When SnSb (P-3m1, no. 164) is calculated with r²SCAN+rVV10, the density is 6.02 g/cm³, the cohesive energy is 3.11 eV/atom and the states at Fermi level is 0.125 per eV per atom. Measurements on SnSb (B1, Fm-3m) find a density of 6.94 g/cm³. When PbAlF7 (P21) is calculated with DFT (r2SCAN), the volume is 12.0 Å³/atom.